Computed values

HSE06 predicts that H in an interstitial position in monoclinic HfO<sub>2</sub> (space group P2<sub>1</sub>/c) (charge 0, spin 1/2, about C1 symmetry, nucleus: O with 1 H at 1.80 Å and 3 Hf at 2.07 to 2.15 Å, 1.8 Å from the atom with the most spin) (remark: this charge is never the stable one) has an atomic p spin population ρ<sub>p</sub> (PAW sphere) of 0.115 electrons.

r2SCAN+rVV10 predicts that a full inhibitor layer of acetylacetone (enol) (bound by Hacac + OH* → C5H7O2* + H2O) on a-TiO<sub>2</sub> (4.1 OH/nm²) (1.46 nm² supercell, coverage of 2.0 molecules/nm²) (remark: this method missed its lab check on layers' densities and losses; one patch of a glass that a learned potential made; sensitive to the site) has a mean energy of reaction per molecule of -0.60 eV and a reaction energy for returning the most weakly bound molecule to the layer of -0.08 eV.

r2SCAN+rVV10//rev-vdW-DF2 predicts that the reaction Ir(MeCp)(cod)(g) + 9/2 chd(g) → Ir(s) + 9/2 C6H6(g) + 7 C2H4(g) (chd: 1,3-cyclohexadiene, cod: 1,5-cyclooctadiene) (remark: this method missed its lab check, putting depositions too far uphill) has a reaction energy without zero-point or thermal corrections of 1.14 eV, a Gibbs free energy change at 200 °C for gaseous reactants and products each at 1 bar of -4.05 eV, a Gibbs free energy change at 300 °C for gaseous reactants and products each at 1 bar of -5.03 eV and a Gibbs free energy change at 400 °C for gaseous reactants and products each at 1 bar of -6.00 eV.

r2SCAN with semicore states gives an O atom (bonded to 1 In and 2 Ga at 1.81 to 2.31 Å) in a-InGaZnO (In:Ga:Zn = 1:3:2) (defect-free quenched configuration #4) (remark: such values missed their lab check; a learned potential made the glass; the sign means little, as η is near 1) a ¹⁷O C_Q of -5.07 MHz.

r2SCAN with half a core hole gives an O atom (neighbours Ga at 1.86 Å (which has 4 O), Zn at 1.95 Å (4 O), In at 2.11 Å (5 O)) in underdense amorphous InGaZnO<sub>4</sub> of density 5.24 g/cm³ (defect-free quenched configuration #1, spectral broadening 1 eV, measured ZnO peak used as the energy calibration standard) (remark: not checked against measurements; a learned potential made the glass) an oxygen K-edge photoabsorption cross section at peak 1 of 3 of 1.01 Mb, a σ<sub>peak</sub> (O K-edge, 2nd of 3 peaks) of 0.88 Mb and an O K-edge absorption cross section at the 3rd of 3 peaks of 0.47 Mb.

harmonic transition-state theory on r2SCAN+rVV10//rev-vdW-DF2 predicts that splitting of CH<sub>3</sub>NC(CH<sub>2</sub>)NCH* into co-products CH<sub>3</sub>NCCH<sub>2</sub>* and HCN* on the (10-11) face of ruthenium (remark: the same calculation in rev-vdW-DF2 missed its lab check on barriers) has a 200 °C forward rate constant, log10(k/s⁻¹) of 7.4, a 300 °C forward rate constant, log10(k/s⁻¹) of 8.5, a 400 °C forward rate constant, log10(k/s⁻¹) of 9.3 and a common logarithm of the rate constant of the back reaction in s⁻¹ per site, at 300 °C and unit coverages of -1.1.

LAK + Boltzmann transport with a constant mean free path gives Os3Sn7 (space group Im-3m) (r2SCAN structure) (remark: the same calculation in r2SCAN missed its lab check) an apparent carrier concentration from the magnitude of the mean Hall coefficient at 295 K of 0.598 ×10²² cm⁻³ and a μ<sub>H</sub>/λ at 295 K (mean free path λ in nm) of 4.31 cm²/Vs.

r2SCAN with HSE06 band edges predicts that Al on Ta's site in ferroelectric LiTaO3 (space group R3c) (with the pure elements as reservoirs) (remark: not checked against measurements) has a formation energy ΔE<sub>f</sub> with the Fermi level at the center of the bandgap of 2.81 eV and an energetically most favorable charge state, Fermi level halfway between VBM and CBM of -2 e.

DD-RSH-CAM predicts that Al-site Pt in wurtzite AlN (space group P6<sub>3</sub>mc) has a zero-phonon transition energy for hole capture by the q = -1 defect of 3.39 eV, a Franck–Condon shift for hole capture at charge -1 of 0.60 eV, an average phonon energy for hole capture in charge state -1 of 78 meV, a lower bound on the electron–phonon coupling strength (Huang–Rhys S) for hole capture at defect charge -1 of 7.8, a classical NMP hole-capture barrier (initial charge state -1) of 3.20 eV and an emission maximum assuming radiative hole capture by a center of charge -1 of 2.78 eV.

a collision-limit estimate on ωB97M-V//PBE0-D3(BJ) gives the gas-phase reaction PH2(SiH3) → PH2 + SiH3 (remark: not checked against measurements) a log10 k<sub>∞</sub> (s⁻¹), upper bound, 200 °C of -15.6, a log10 k<sub>∞</sub> (s⁻¹), upper bound, 300 °C of -9.9 and a log10 k<sub>∞</sub> (s⁻¹), upper bound, 400 °C of -5.8.

RPBE//rev-vdW-DF2 gives the reaction CpH* → (Cp)* + H* on Si-terminated TiSi(210) (axes b < c < a) (remark: the saddle is mainly another motion than the bond's breaking; the reactant is unbound in this method, so this means little) a transition-state energy relative to the adsorbed reactant of 0.17 eV.

ωB97M-V//ωB97X-D3(BJ) gives an intermediate formed when Ga(CH<sub>3</sub>)<sub>3</sub> undergoes gas-phase ligand exchange with AlI<sub>3</sub> to yield Ga(CH<sub>3</sub>)<sub>2</sub>I and Al(CH<sub>3</sub>)I<sub>2</sub> (singlet, with both the reactant and the product bonds) (remark: not checked against measurements) an enthalpy change from the free reactants at 298 K of -89.4 kJ mol⁻¹.

ωB97M-V//ωB97X-D3(BJ) predicts that the Co(NO)(PF3) + CO dissociation channel of the isolated Co(CO)(NO)(PF3) molecule (remark: not checked against measurements; spin-contaminated) has a dissociation energy at 0 K of 1.33 eV.

PBE0-D3(BJ)//ωB97X-D3(BJ) gives the BO + O⁺ + 2e⁻ channel in the electron ionization of gas-phase BO<sub>2</sub> (remark: not checked against measurements) a thermochemical threshold at 0 K of 19.49 eV.

r2SCAN+rVV10 predicts that initially bare Cu(100), after adsorbing 11.8 Cl per nm² (1.01 nm² cell) (remark: a rebuilt layer, which a real surface needn't reach; from a provisional projection) has a mean Cl-Cu ICOHP for added Cl bonded to 4 Cu of -1.03 eV and an avg. Cl-Cu bond order from ICOBI, added Cl on 4 Cu of 0.14.

r2SCAN predicts that cubic Ge (space group Fd-3m) (under uniaxial tension along [210], all other stress components relaxed) has a bond length d of the most stretched Ge–Ge pair at a tensile strain of 0% of 2.460 Å, a bond length d of the most stretched Ge–Ge pair at a tensile strain of 1% of 2.468 Å, a bond length d of the most stretched Ge–Ge pair at a tensile strain of 2.5% of 2.481 Å, a bond length d of the most stretched Ge–Ge pair at a tensile strain of 5% of 2.504 Å, a bond length d of the most stretched Ge–Ge pair at a tensile strain of 7.5% of 2.528 Å and a bond length d of the most stretched Ge–Ge pair at a tensile strain of 10% of 2.553 Å.